r²SCAN run on Cu2Pt5Si in Pbam finished: 5d-projected local density of states at the Fermi level per eV per platinum atom = 0.55, 3d-projected local density of states at the Fermi level per eV per copper atom = 0.33, 3p-projected local density of states at the Fermi level per eV per silicon atom = 0.30
r2SCAN+rVV10 run on As3La4N2Sr2 in I4/mmm finished: 4d-projected local density of states at the Fermi level per eV per strontium atom = 0.044, 5d-projected local density of states at the Fermi level per eV per lanthanum atom = 0.50, 4f-projected local density of states at the Fermi level per eV per lanthanum atom = 0.041, 4s-projected local density of states at the Fermi level per eV per arsenic atom = 0.001, 4p-projected local density of states at the Fermi level per eV per arsenic atom = 0.070, 2p-projected local density of states at the Fermi level per eV per nitrogen atom = 0.024
r²SCAN run on CaSc2Cu9 in R-3m finished: 3d-projected local density of states at the Fermi level per eV per calcium atom = 0.48, 3d-projected local density of states at the Fermi level per eV per scandium atom = 1.37, 3d-projected local density of states at the Fermi level per eV per copper atom = 0.14
r²SCAN run on CuSi3Sr2Zn4 in P-4m2 finished: 4d-projected local density of states at the Fermi level per eV per strontium atom = 0.36, 3d-projected local density of states at the Fermi level per eV per copper atom = 0.090, 3d-projected local density of states at the Fermi level per eV per zinc atom = 0.013, 3p-projected local density of states at the Fermi level per eV per silicon atom = 0.36
r²SCAN run on HfMo2 in Fd-3m finished: 5d-projected local density of states at the Fermi level per eV per hafnium atom = 0.40, 4d-projected local density of states at the Fermi level per eV per molybdenum atom = 0.41
r²SCAN run on Cu5Pd6Si in Cmmm finished: 4d-projected local density of states at the Fermi level per eV per palladium atom = 0.13, 3d-projected local density of states at the Fermi level per eV per copper atom = 0.089, 3p-projected local density of states at the Fermi level per eV per silicon atom = 0.30
r²SCAN run on Cu2Ge3La3 in Cmcm finished: 5d-projected local density of states at the Fermi level per eV per lanthanum atom = 1.42, 4f-projected local density of states at the Fermi level per eV per lanthanum atom = 0.089, 3d-projected local density of states at the Fermi level per eV per copper atom = 0.11, 4s-projected local density of states at the Fermi level per eV per germanium atom = 0.019, 4p-projected local density of states at the Fermi level per eV per germanium atom = 0.24
r²SCAN run on Cu3Ge4NiSr2 in P-4m2 finished: 4d-projected local density of states at the Fermi level per eV per strontium atom = 0.40, 3d-projected local density of states at the Fermi level per eV per nickel atom = 0.75, 3d-projected local density of states at the Fermi level per eV per copper atom = 0.14, 4s-projected local density of states at the Fermi level per eV per germanium atom = 0.058, 4p-projected local density of states at the Fermi level per eV per germanium atom = 0.47
r²SCAN run on CoIn4RhSr2 in Amm2 finished: 4d-projected local density of states at the Fermi level per eV per strontium atom = 0.35, 3d-projected local density of states at the Fermi level per eV per cobalt atom = 0.64, 4d-projected local density of states at the Fermi level per eV per rhodium atom = 0.47, 5s-projected local density of states at the Fermi level per eV per indium atom = 0.052, 5p-projected local density of states at the Fermi level per eV per indium atom = 0.43
r²SCAN run on AgAl5La6 in Cmmm finished: 5d-projected local density of states at the Fermi level per eV per lanthanum atom = 0.92, 4f-projected local density of states at the Fermi level per eV per lanthanum atom = 0.11, 4d-projected local density of states at the Fermi level per eV per silver atom = 0.16, 3p-projected local density of states at the Fermi level per eV per aluminum atom = 0.57
r²SCAN run on Nb2V3Mo3 in Immm finished: 4d-projected local density of states at the Fermi level per eV per niobium atom = 0.64, 3d-projected local density of states at the Fermi level per eV per vanadium atom = 0.91, 4d-projected local density of states at the Fermi level per eV per molybdenum atom = 0.63
r²SCAN run on Au14GaSb in Amm2 finished: 5d-projected local density of states at the Fermi level per eV per gold atom = 0.092, 4s-projected local density of states at the Fermi level per eV per gallium atom = 0.11, 4p-projected local density of states at the Fermi level per eV per gallium atom = 0.33, 5s-projected local density of states at the Fermi level per eV per antimony atom = 0.074, 5p-projected local density of states at the Fermi level per eV per antimony atom = 0.43
r²SCAN run on YFe2AlC in Cmcm finished: 4d-projected local density of states at the Fermi level per eV per yttrium atom = 0.30, 3d-projected local density of states at the Fermi level per eV per iron atom = 0.47, 3p-projected local density of states at the Fermi level per eV per aluminum atom = 0.23, 2p-projected local density of states at the Fermi level per eV per carbon atom = 0.12
r²SCAN run on Ag5Sr2Zn5 in Pmmm finished: 4d-projected local density of states at the Fermi level per eV per strontium atom = 0.71, 4d-projected local density of states at the Fermi level per eV per silver atom = 0.039, 3d-projected local density of states at the Fermi level per eV per zinc atom = 0.006
r²SCAN run on BaRuSn4 in I4/mcm finished: 5d-projected local density of states at the Fermi level per eV per barium atom = 0.23, 4d-projected local density of states at the Fermi level per eV per ruthenium atom = 0.52, 5s-projected local density of states at the Fermi level per eV per tin atom = 0.024, 5p-projected local density of states at the Fermi level per eV per tin atom = 0.13
r²SCAN run on Ge3Ni12V in P4/mmm finished: 3d-projected local density of states at the Fermi level per eV per vanadium atom = 0.66, 3d-projected local density of states at the Fermi level per eV per nickel atom = 0.27, 4s-projected local density of states at the Fermi level per eV per germanium atom = 0.003, 4p-projected local density of states at the Fermi level per eV per germanium atom = 0.18
r²SCAN run on C2Fe2Sc in Fddd finished: 3d-projected local density of states at the Fermi level per eV per scandium atom = 0.67, 3d-projected local density of states at the Fermi level per eV per iron atom = 0.99, 2p-projected local density of states at the Fermi level per eV per carbon atom = 0.16
r²SCAN run on Ga6Mg2Y in P6/mmm finished: 4d-projected local density of states at the Fermi level per eV per yttrium atom = 0.74, 4s-projected local density of states at the Fermi level per eV per gallium atom = 0.059, 4p-projected local density of states at the Fermi level per eV per gallium atom = 0.27
r²SCAN run on C3Hf2Si3V4 in C2/c finished: 5d-projected local density of states at the Fermi level per eV per hafnium atom = 0.42, 3d-projected local density of states at the Fermi level per eV per vanadium atom = 1.18, 3p-projected local density of states at the Fermi level per eV per silicon atom = 0.13, 2p-projected local density of states at the Fermi level per eV per carbon atom = 0.081
r²SCAN run on Ca3Ga3Zn in C2/m finished: 3d-projected local density of states at the Fermi level per eV per calcium atom = 0.40, 3d-projected local density of states at the Fermi level per eV per zinc atom = 0.013, 4s-projected local density of states at the Fermi level per eV per gallium atom = 0.026, 4p-projected local density of states at the Fermi level per eV per gallium atom = 0.67
r²SCAN run on CaYRhGe2 in C2/m finished: 3d-projected local density of states at the Fermi level per eV per calcium atom = 0.20, 4d-projected local density of states at the Fermi level per eV per yttrium atom = 0.48, 4d-projected local density of states at the Fermi level per eV per rhodium atom = 0.60, 4s-projected local density of states at the Fermi level per eV per germanium atom = 0.019, 4p-projected local density of states at the Fermi level per eV per germanium atom = 0.32
r²SCAN run on Nb5Rh6Ga in Immm finished: 4d-projected local density of states at the Fermi level per eV per niobium atom = 0.64, 4d-projected local density of states at the Fermi level per eV per rhodium atom = 0.33, 4s-projected local density of states at the Fermi level per eV per gallium atom = 0.030, 4p-projected local density of states at the Fermi level per eV per gallium atom = 0.17
r2SCAN+rVV10 run on Ni2RhTe6 in P-31m finished: 3d-projected local density of states at the Fermi level per eV per nickel atom = 0.41, 4d-projected local density of states at the Fermi level per eV per rhodium atom = 0.22, 5s-projected local density of states at the Fermi level per eV per tellurium atom = 0.021, 5p-projected local density of states at the Fermi level per eV per tellurium atom = 0.38
r²SCAN run on Rb4K3F8 in C2/m finished: 2p-projected local density of states at the Fermi level per eV per fluorine atom = 1.79